DFT results

| compound | space group | case | theory | remark | CBM effective mass [m_0] |
|---|---|---|---|---|---|
| tetragonal GaAlAg2Se4 | I-4 | - | DFT (LDA) | - | 0.08 |
| rhombohedral ScGa3O6 | R32 | - | DFT-PBE | - | 0.28 |
| cubic GeHfO3 | Pm-3m | P = 3 GPa | DFT (LDA) | - | 0.27 |
| tetragonal AlScLu2O6 | I4/m | - | DFT-r2SCAN | - | 0.89 |
| tetragonal lead zirconate | P4mm | cell parameters taken from PbTiO3 | DFT-r2SCAN | - | 0.32 |
| orthorhombic Ga3InP2As2 | Pmm2 | -0.5% isotropic strain within the (001) plane | DFT-PBEsol | - | 0.05 |
| tetragonal InSc2YN4 | I4/mmm | - | DFT-r2SCAN | - | 0.36 |
| orthorhombic ReW2NbS8 | Pmm2 | uniaxially strained by +1.6% along [001], zero transverse strain | DFT-PBEsol | doubtful | 0.70 |
| vacancy-ordered double perovskite cesium hexachloroplatinate | Fm-3m | uniaxially strained by +1% along [111], zero transverse strain | SCAN | - | 0.88 |
| orthorhombic SnSr2S4 | Ama2 | uniaxial strain ∥ [100]: +1% | GLLB-SC | - | 0.59 |
| ScAlNb2O8 | C222 | - | DFT-PBEsol | doubtful | 0.48 |
| monoclinic SnGe4Si7 | Cm | uniaxial strain ∥ [010]: +1.5% | mBJ | - | 0.31 |